According to r²SCAN, the wurtzite BeSe(10-10) surface has a specific surface energy of 0.51 J/m2.